Computed values

PW6B95-D3(BJ)//ωB97X-D3(BJ) run on gas-phase protolysis Ta((CH3)3CN)(N(CH3)2)3 + N2H4 → Ta((CH3)3CN)(N(CH3)2)2(NH2NH) + HN(CH3)2 (remark: the same calculation in ωB97M-V missed its lab check on activation energies) finished: Δ‡H at 298 K (singlet PES, referenced to separated reactants) = 6.9 kJ mol⁻¹
r2SCAN+rVV10 run on diamond(111), with one H on each top C atom, after replacing 13.7 H per nm² by Cl, 0.88 nm² surface cell (remark: from a provisional projection; this coverage is unstable against its neighbours, or a lower structure was missed) finished: ⟨ICOHP⟩ of intact C–C back bonds, before modification, surface C sites taking up 1 added Cl = -10.78 eV, mean ICOHP of the intact C–C back bonds after modification, for surface C bonded to 1 added Cl = -10.69 eV
HSE06 on r2SCAN geometries run on a-InZnO (In:Zn = 2:1), H atom (neighbours Zn at 1.59 Å (which has 4 O), Zn at 2.25 Å (5 O); nearest O at 2.67 and 2.73 Å) at interstitial H (charge -1; as H on metal; nearest metals Zn at 1.6 Å, Zn at 2.2 Å, Zn at 2.7 Å, In at 2.8 Å and Zn at 3.0 Å) (remark: such values missed their lab check, which had only other elements; a learned potential made the glass; usually not the lowest form at this charge; includes a lasting rearrangement of the glass) finished: electric quadrupole coupling constant C_Q of the ²H nucleus = 0.062 MHz, quadrupole asymmetry parameter η = 0.05
G0W0@ωB97X-D3(BJ)//ωB97X-D3(BJ) run on gaseous Si(OMe)(OEt), name: ethoxo(methoxo)silicon finished: ionisation energy of occupied level 13, counted from the highest, degenerate levels grouped = 17.7 eV
PBEsol ΔSCF on r2SCAN geometries run on TaN(001)/a-Al₂O₃/TaN(001) stack, Al atom (bonded to 4 O at 1.75 to 1.85 Å; 3.4 Å into the amorphous Al2O3 from the electrode's outer plane) in a stack (remark: atoms' shifts narrowly missed their lab check; one small model of the interface; the stack has a lower, rebuilt form; the shift's zero is unsure by a few tenths of an eV; the frozen core made Al's shifts 12% off in test molecules) finished: Al 2p core-level shift with respect to the mean binding energy in a-Al₂O₃ 3–5.5 Å from the metal = 0.19 eV, Al 2p core-level shift in the initial-state approximation with respect to the mean line in the amorphous Al₂O₃ between 3 and 5.5 Å from the metal = 0.26 eV, screening contribution to the Al 2p binding energy shift relative to the average at 3–5.5 Å from the metal in amorphous Al₂O₃ = -0.07 eV
ωB97X-D3(BJ) run on the gas-phase insertion HfI4 + SiHCl → Hf(SiHClI)I3 (remark: the bond is only partly broken in the product) finished: Hf···I distance for the cleaved bond in the product = 2.84 Å, MBO(Hf···I) for the cleaved bond in the product = 0.66, length of the new hafnium–silicon bond in the reaction product = 2.67 Å, BO_Mayer(Hf–Si) of the new bond in the product = 0.70, length of the new silicon–iodine bond in the reaction product = 2.57 Å, BO_Mayer(Si–I) of the new bond in the product = 0.80
rev-vdW-DF2 run on bare Au(111) substrate, ordered monolayer of the alkyne C8H6 (R-C≡CH → RCC* + ½ H2, R = phenyl), molecular coverage 4.58 nm⁻², 2 per periodic cell (remark: this kind of calculation missed its lab check; such tilts were far too large; without the herringbone reconstruction) finished: average angle between the molecular tails and the surface normal = 18 deg
rev-vdW-DF2 run on solid Fe(C11H5F6N3)(hfac)2 (C11H5F6N3 has SMILES FC(F)(F)c1cc(C(F)(F)F)nc(-c2ccccn2)n1), molecular crystal, SG P21/c, 4 f.u./primitive cell (remark: this method missed its lab check on differences between like compounds; this functional's sublimation energies depend on the pseudopotentials) finished: ΔE_sub (static, no vibrations) = 160.8 kJ mol⁻¹, sublimation enthalpy at 298 K from the static energy with a −2RT correction = 155.8 kJ mol⁻¹, intermolecular cohesive energy (molecules fixed in their crystal conformation) = 177.2 kJ mol⁻¹, energy change on relaxing an isolated molecule from its crystal geometry = -16.4 kJ mol⁻¹
HSE06 run on BN (#216), defect pair of a substitutional silicon impurity at the boron site and a substitutional silicon impurity at the boron site, charge +1, spin 1/2, about C2v symmetry, nucleus: N with 4 B at 1.53 to 1.57 Å, 3.92 Å from the atom with the most spin, mean of 2 alike finished: a_iso(¹⁴N) = 6.81 MHz, ¹⁴N dipolar HFCC A_dip (A∥ = A_iso + 2A_dip) = 0.31 MHz, e²Qq/h (¹⁴N) = -0.27 MHz, η = 0.49, Voronoi spin population of the atom = 0.006 electrons, integrated s spin density inside the atomic PAW sphere = 0.002 electrons
rev-vdW-DF2 run on SiHI₂ on Si-terminated NiSi₂(111) with a preadsorbed PF₃ density of 1.7 × 10¹⁴ cm⁻², surface cell area 1.15 nm² (remark: an adsorbed state may be short-lived) finished: shortest Si-Si bond length at the adsorbate/surface interface = 2.34 Å, length of the I–Si bond in the adsorbed state = 2.49 Å, length of the Si–H bond in the adsorbed state = 1.50 Å
LDA on PBEsol geometries run on RhAl (Pm-3m), randomly placed F atoms on Rh sites, 11.8 per 100 lattice sites, or 24% of the Rh sites (remark: the lattice partly rebuilt itself on relaxing) finished: density of states at the Fermi level = 0.24 states/(eV atom)
r2SCAN run on Rh (#225), cleavage fracture on a (111) plane decorated with Ir_Rh substitutional defects, iridium sheet concentration 4.0/nm², equivalent to 1 in every 4 primitive planar cells, neutral supercell, to be split at an interlayer distance of 2.19 Å, Ir in the still intact crystal finished: Bader charge on Ir = -0.15 e, closest Ir-Rh contact = 2.687 Å
RPBE at r2SCAN's lattice run on B3 AlAs, defect pair of an arsenic vacancy defect and a substitutional beryllium impurity at the aluminum site, q = 0, C3v finished: average Be–As bond length (3 bonds of the defect Be, 64-site supercell, single k-point) = 2.207 Å
r2SCAN ΔSCF on r2SCAN+rVV10 geometries run on bare Al(111), surface Al atom (bonded to 8 Al, and to Mo of the adsorbate; 0.1 Å below the adsorbate-free surface's top heavy atom) beside reacted MoF6 (split into F4Mo (on Al) and 2 × F (on Al)), coverage 0.91 per nm² (remark: its lab check passed, but had no case like this; other products may be lower) finished: Al 2p3/2 core-level binding energy (CLBE, Fermi-level reference, aligned to one measured peak) = 72.23 eV, Al 2p3/2 core-level shift with respect to the substrate line = -0.43 eV, initial-state component of the Al 2p3/2 binding energy shift with respect to the substrate line = -0.52 eV, final-state term of ΔEB(Al 2p3/2) relative to the substrate peak = 0.09 eV
HSE06 run on monoclinic HfO₂ (#14), substitutional barium impurity at the hafnium site, charge -1, spin 1/2, about C1 symmetry, nucleus: O with 1 O at 2.04 Å and 4 Hf at 2.12 to 2.75 Å, with the most spin (remark: this charge is never the stable one) finished: smallest-magnitude principal value of the ¹⁷O hyperfine tensor = 0.47 MHz, ¹⁷O principal hyperfine coupling constant (middle by magnitude) = 2.16 MHz, ¹⁷O principal hyperfine coupling constant (largest in magnitude) = -257 MHz, core-polarisation term of the isotropic ¹⁷O HFCC = 74.1 MHz
r2SCAN+rVV10 run on bare W(110), gain peak (mostly the antisymmetric C-H stretch of CH3 bonded to C; the lower in wavenumber of 2 such) in the infrared difference spectrum (after less before, reacting groups only, field normal to the surface, 20 cm-1 line width) of the step Ru(dmbd)(CO)3 → Ru(dmbd)(CO)2* + CO* (dmbd = 2,3-dimethylbutadiene), 1.1 nm² cell (remark: such values missed their lab check in r2SCAN+rVV10; the product may have lower forms) finished: band position (harmonic approximation) = 3038 cm⁻¹
r2SCAN run on H_i near the o-Hf₀.₅Zr₀.₅O₂(100)/a-SiO₂ interface, 1.8 Å into the amorphous SiO2 from interface 1, bonded to 1 O at charge +1, bonded to 1 Si at charge -1, Fermi level at the VBM of orthorhombic Hf0.5Zr0.5O2, against H2 molecules (remark: one site in one model; not checked against measurements) finished: formation energy for a defect charge of +1 = -2.56 eV, formation energy for a defect charge of -1 = 3.12 eV
HSE06 run on wurtzite GaN, substitutional nickel impurity at the gallium site, q = -1, 2 unpaired spins (remark: from a small supercell, whose images affect the defect strongly) finished: smallest eigenvalue of the on-site force-constant matrix of Ni = 10.6 eV/Å², on-site force constant of Ni along the intermediate principal axis = 12.4 eV/Å², largest eigenvalue of the on-site force-constant matrix of Ni = 12.5 eV/Å²
r2SCAN run on BaZrO3 (Pm-3m), cubic perovskite structure, in tension along [100], other stresses relaxed (remark: past the first instability in r2SCAN) finished: lateral strain ε_lat parallel to [010] at 20% axial extension = -3.0 %, lateral strain ε_lat parallel to [010] at 22.5% axial extension = -3.2 %, lateral strain ε_lat parallel to [010] at 25% axial extension = -3.4 %, lateral strain ε_lat parallel to [010] at 27.5% axial extension = -3.7 %
RPBE//rev-vdW-DF2 run on elementary step MoO₂Cl₂* → MoOCl₂* + O* on the Si termination of Mo₃Si(110) at 17.7 nm⁻² Mo precoverage, surface cell area 1.35 nm² (remark: the barrier may be far too high, as the path may not begin at the reactant's lowest pose) finished: apparent activation energy relative to the gas-phase reactant = -4.94 eV
r2SCAN run on polar orthorhombic (Pca21) HfO2 with Ba on 6.25% of the cation sites and compensating vacancies on 3.12% of the O sites, (111) film at +2% biaxial strain, one quasi-random Hf30Ba2O62 cell, single domain, axis 1 the long one and 3 along the polarization as counted from fluorite (remark: not checked against measurements; the polar phase is strongly distorted; functionals disagree widely) finished: piezoelectric charge constant d33,f of a clamped film, perpendicular to the film plane = 5.20 pm/V
RPBE//r2SCAN+rVV10 run on hydroxylated α-cristobalite SiO₂(101) surface with a single-silanol density of 4.9 OH/nm², etch step (*O)SiF3 + HF(g) + NH3(g) → *OH + NH3(g) + SiF4(g) (HF breaking the last Si-O back bond, with NH3 as the proton's relay; once the site has reacted with 2 HF), 1.63 nm² surface cell (remark: r2SCAN+rVV10 missed its lab check on barriers; a higher saddle may lie on the way; a lower path may exist) finished: ETS − EIS = 0.95 eV, ETS − E_separated reactants = 0.04 eV, backward barrier from the adsorbed product state = 0.46 eV, effective barrier including desorption, defined as the largest rise from any state to a later state = 0.95 eV
PBEsol on r2SCAN geometries run on IrAl (#221), vacancy-assisted copper migration, substitutional on the Al site, paired with V_Al (remark: not checked against measurements; an upper bound; activation energies built on it missed their lab check) finished: Em (3D) = 2.42 eV, peak energy of the highest impurity–vacancy exchange step, measured from the most strongly bound impurity–vacancy pair = 2.32 eV
HSE06 on r2SCAN geometries run on a-GaZnO (Ga:Zn = 5:1), O atom (bonded to 3 Ga; 3.63 Å from the defect) at interstitial H (charge +1; as a hydroxyl; nearest metals Ga at 2.3 Å, Ga at 2.4 Å, Ga at 2.7 Å, Ga at 2.9 Å and Ga at 3.0 Å) (remark: such values missed their lab check; a learned potential made the glass) finished: electric quadrupole coupling constant C_Q of the O-17 nucleus = 6.81 MHz
r2SCAN+rVV10 run on adsorbate-free Mo(110), surface Mo atom (bonded to 10 Mo, and to Si of the adsorbate; 0.1 Å above the adsorbate-free surface's top heavy atom) beside reacted SiI4 (split into Si (on Mo) and 4 × I (on Mo)), adsorbed at an areal density of 0.89/nm² (remark: other products may be lower) finished: length of the shortest molybdenum–molybdenum bond = 2.70 Å, max. Mo-Mo bond distance = 3.23 Å, bond length between surface Mo and adsorbate Si = 2.62 Å
r2SCAN run on NbSi₂ (#180), migration of the silver interstitial finished: silver Bader net charge in the minimum-energy state = -1.56 e, m_Ag, lowest-energy state = 0 Bohr magnetons, ground-state relaxation volume = 25.6 Å^3, d_min(Ag-Si) in the lowest-energy configuration = 2.26 Å, d_min(Ag-Nb) in the lowest-energy configuration = 2.74 Å
r2SCAN run on zinc-blende GaAs, substitutional scandium impurity at the gallium site, charge 0, atom: As with 3 Ga at 2.44 Å and 1 Sc at 2.60 Å, 2.6 Å from the defect finished: ground-state Bader charge of As = -0.93 e, defect-induced change in the Bader charge on arsenic = -0.26 e
LDA run on CuInP2S6-type monolayer of AgBiP2Se6 at the transition state of uniform polarization reversal, the polar form is taken with its dipole pointing up, doped by two symmetric gates, carriers at 300 K, atoms held fixed (remark: not checked against measurements) finished: electronic free energy relative to its polar form with 10×10¹³ holes per cm² = 1.9 meV per 10-atom cell, electronic free energy relative to its polar form with 3×10¹³ holes per cm² = 50.55 meV per 10-atom cell, electronic free energy relative to its polar form with 1×10¹³ holes per cm² = 63.69 meV per 10-atom cell, electronic free energy relative to its polar form with no carriers = 70.14 meV per 10-atom cell, electronic free energy relative to its polar form with 1×10¹³ electrons per cm² = 70.49 meV per 10-atom cell, electronic free energy relative to its polar form with 3×10¹³ electrons per cm² = 69.41 meV per 10-atom cell
r2SCAN+rVV10 run on Ge(100)-(2×1) slab, one OH plus one H per dimer, every OH on the same row side, after F substitution of 2.3 OH per square nanometre, 1.28 nm² surface cell (remark: from a provisional projection) finished: ⟨ICOHP⟩ of intact Ge–Ge back bonds, before modification, surface Ge sites taking up 1 added F = -5.08 eV, mean ICOHP of the intact Ge–Ge back bonds after modification, for surface Ge bonded to 1 added F = -5.15 eV
r2SCAN on r2SCAN+rVV10 geometries run on hydroxylated (-111) surface of monoclinic ZrO₂ with 4.5 bridging OH groups per nm², N atom (in C2H6NZr; bonded to 2 C and Zr) of the adsorbed product of the step O-H* + (O)2Zr(NMe2)2* → (O)3Zr(NMe2)* + HNMe2 (earlier: Zr(NMe2)4 binds at O-H and loses NMe2 as HNMe2, then the grafted group loses NMe2 as HNMe2 to another O-H), adsorbed at an areal density of 0.75/nm² (remark: the product may have lower forms) finished: ground-state Bader charge of N = -1.33 e, final-state partial charge on N from Bader analysis, including the charge of the core hole = -1.21 e, increase in the adsorbate's Bader electron population with the core hole (an overestimate of the charge transfer) = 0.26
r2SCAN run on amorphous silicon oxycarbide with 9% C and without H, containing one interstitial Y atom, charge state +3, EF at midgap, averaged over the lowest-energy site of each cell (remark: not checked against measurements; the glass is a bond-switching model) finished: solution energy relative to bulk Y = -0.07 eV, solution energy (atomic Y reference) = -4.18 eV
PBE0-D3(BJ)/SMD//B3LYP-D4 run on cleavage of the Ge–Si bond by aqueous NH₂O⁻ in the GeH(SiH₃)(OH)-SiH₃ cluster model of SiGe, 3 extra explicit H2O, [etchant] = 1 M, direct route, no adduct (remark: this method missed its lab check; no saddle was found, so a constrained structure stands in for it) finished: free energy of TS1 (forming Ge-O, breaking Ge-Si) relative to isolated reactants at 25 °C = 89.2 kJ mol⁻¹